DFT results

compound, symmetry, system, theory, Bader charge of Ge (ground state) [e], change in the Bader charge of Ge (from the perfect crystal) [e]
diamond-cubic Ge, Fd-3m, "As on Ge's site next to interstitial H, at the measured lattice, charge 0, atom: Ge with 1 H at 1.60 Å, 3 Ge at 2.42 Å and 1 As at 3.05 Å, 1.6 Å from the defect", r2SCAN meta-GGA, 0.27, 0.27